Ag2 Br8 Mg3 [C2/m] was studied in r²SCAN+rVV10, where its atomic volume equals 26.5 Å3/atom.
Cu1 Ir1 Sr6 [C2/m] was studied in r²SCAN+rVV10, where its atomic volume equals 42.4 Å3/atom.